Computed values

- gas-phase electron-impact dissociative ionization e + Ir(SiH3)(CO)2 → Ir(CO)2⁺ + SiH3 + 2e: r2SCAN-D4//ωB97X-D3(BJ) (remark: not checked against measurements; a ground state's spin is unsure) thermochemical threshold energy at 0 K 11.37 eV